Computed values

Within HSE06, Se on the Sb site (Se_Sb) (next to 4 Al) in InAl3P2Sb2 (space group R3m) (1 of 8 replaced) is found to have a theoretical maximum gap around the Fermi energy of 1.141 eV and a theoretical occupied-unoccupied gap of 0.000 eV. Within r2SCAN+SOC, the (100) face of ScSeS (space group P-1) (d_slab = 11.2 Å) (remark: doubtful: the k-mesh, or the interpolation on it, may be too coarse) is found to have an ionisation energy of 4.80 eV. Within PBEsol, Hf on the Ta site (Hf_Ta) in 211 MAX phase Ta2AlC (1 of 16 replaced) is found to have a mean density of states in a window of roughly ±0.4 eV centred on EF of 0.309 states/eV per atom. Within PET-MAD-S 1.6+D3(BJ) (machine-learned potential), Mg5STe4 (space group I-4m2) is found to have a bulk modulus K of 40 GPa. Within PET-MAD-S 1.6 (machine-learned potential), Rb3KCl8 (space group P1) is found to have a mean atomic volume of 35.0 Å³ per atom. Ti3Bi (space group Pm-3n) was studied in LDA, where its mean density of states in a window of roughly ±0.4 eV centred on EF equals 1.544 states/eV per atom. Within r2SCAN, LuPdPb (space group P-62m) is found to have a heat of formation of -0.75 eV per atom. Si on the Ga site (Si_Ga) (site 4 of 7) in Ga7AlSe7S (space group P3m1) (1 of 21 replaced) was studied in r2SCAN+rVV10 (remark: doubtful), where its theoretical maximum gap around the Fermi energy equals 0.954 eV. A neutral C vacancy defect (Vac_C) in Y4CNO2 (space group I4/mmm) (32-atom supercell, elemental reference states) was studied in PET-MAD-S 1.6 (machine-learned potential), where its formation enthalpy equals 2.04 eV. Within PBEsol, Ag3Cu2Al (space group P3m1) is found to have a mean density of states in a window of roughly ±0.4 eV centred on EF of 0.285 states/eV per atom. Within SevenNet-l3i5 (machine-learned potential), Ca5Ir3S12 (space group P-62m) is found to have a C44 of 22.70 GPa, a max. Γ phonon freq. (computed cell) of 336.6 cm⁻¹, a ν_VRH of 0.324, a speed of sound (longitudinal, polycrystalline) of 4.318 km s⁻¹, a polycrystalline transverse sound velocity of 2.204 km s⁻¹ and a θD^el of 266.2 K. Within PBEsol, a neutral Mg vacancy defect (Vac_Mg) in KMgCuS2 (space group P2/c) (cell size N_atoms = 40) is found to have a M_tot per cell of 2 Bohr magnetons and a highest spin moment of any atom of 0.146 Bohr magnetons. The (110) face of Ba3Zn4Ge2 (space group C2/m) (d_slab = 12.4 Å) was studied in r2SCAN, where its avg. NN distance rNN equals 2.762 Å, its film thickness t from the outermost nuclear positions equals 11.33 Å and its minimum interatomic distance equals 2.393 Å. Na on the Ni site (Na_Ni) in Ni2In3 (space group P-3m1) (1 of 12 replaced) was studied in MS-B86bl (remark: doubtful: it includes the strain energy of another functional's geometry), where its substitution energy equals 1.73 eV. A neutral Cu vacancy defect (Vac_Cu) (site 1 of 2) in Cu6InGa (space group P-6m2) (cell size N_atoms = 24) was studied in HSE06, where its mean density of states in a window of roughly ±0.4 eV centred on EF equals 0.263 states/eV per atom. As on the N site (As_N) (site 1 of 2) in β-Cr2N (doped with 11.1% arsenic) was studied in r2SCAN+rVV10, where its mean density of states in a window of roughly ±0.4 eV centred on EF equals 0.849 states/eV per atom. Within TASK, PdCuZnAl (space group P4mm) is found to have a mean density of states in a window of roughly ±0.2 eV centred on EF of 0.252 states/eV per atom and a mean Fermi velocity ⟨vF⟩ of 11.46 10⁵ m/s. ScZr2Rh4Zn (space group R-3m) was studied in HSE06 (remark: doubtful: it includes the strain energy of another functional's geometry), where its heat of formation equals -1.05 eV per atom. The (10-11) face of PdCu2Sn4 (space group R-3m) (d_slab = 7.3 Å) was studied in PBEsol, where its surface energy equals 0.78 J/m^2. The (010) face of Cr5Fe3 (space group Cmmm) (d_slab = 3.9 Å) was studied in LDA (remark: doubtful: it includes the strain energy of another functional's geometry), where its surface energy equals 3.33 J/m^2. The (010) surface of HfNb3C2N2 (space group Cm) (6.1 Å film) was studied in optB88-vdW, where its workfunction equals 4.15 eV. Within vdW-DF-C09, the (100) surface of LaIrAuGa2 (space group P4/nmm) (8.6 Å film) is found to have a workfunction of 3.56 eV. Within r2SCAN, a neutral Co vacancy defect (Vac_Co) in CoAsO4 (space group Pnc2) (cell size N_atoms = 48) is found to have an average displacement of first-nearest-neighbor atoms away from the defect site of 0.040 Å and a maximum atomic displacement in the host lattice of 0.165 Å. Ge on the N site (Ge_N) in C2NH8Br (space group P2_1/m) (1 of 4 replaced) was studied in optB88-vdW (remark: doubtful: the moment doesn't fit the electron count, so bands are partly filled on this k-mesh), where its M_tot per cell equals 0.875 Bohr magnetons and its highest spin moment of any atom equals 0.187 Bohr magnetons. KIrF6 (space group R-3m) was studied in LDA (remark: doubtful: it includes the strain energy of another functional's geometry), where its heat of formation equals -2.17 eV per atom. Within HSE06, a neutral In vacancy defect (Vac_In) (site 3 of 5) in In5Ga2P3As4 (space group Cm) (42-atom supercell, elemental reference states) (remark: doubtful: it includes the strain energy of another functional's geometry) is found to have a formation enthalpy of 4.90 eV. Within r2SCAN, the (001) face of Bi2SO6 (space group C2/c) (d_slab = 15.6 Å) is found to have a surface energy of 0.44 J/m^2. A neutral N vacancy defect (Vac_N) (3-fold site) in SrMg2WN4 (space group Pmn2_1) (cell size N_atoms = 32) was studied in r2SCAN0 (remark: doubtful: a label or description may not fit the structure that was computed), where its theoretical maximum gap around the Fermi energy equals 2.114 eV and its theoretical occupied-unoccupied gap equals 2.114 eV. Within HSE06, ScIn3GaN5 (space group R3m) is found to have a mean atomic volume of 14.4 Å³ per atom. The (11-20) face of Hg2Zn2SeTe3 (space group P3m1) (d_slab = 4.4 Å) was studied in HSE06, where its ionisation energy equals 5.98 eV. CrFe2Ni5 (space group I4/mmm) was studied in r2SCAN (remark: doubtful: it relaxed to a cell whose proportions differ from the given one's by over 8%), where its mean density of states in a window of roughly ±0.4 eV centred on EF equals 0.787 states/eV per atom, its spin polarisation near the Fermi level equals -21.40 %, its G_Hill equals 81.35 GPa, its E_Hill equals 211.6 GPa, its C11 equals 299.1 GPa and its C12 equals 58.37 GPa. Mo on the Cr site (Mo_Cr) (site 3 of 3) in Ba5Cr5O14 (space group P-3m1) (1 of 5 replaced) was studied in r2SCAN+rVV10 (remark: not the ground state), where its substitution energy equals 0.72 eV.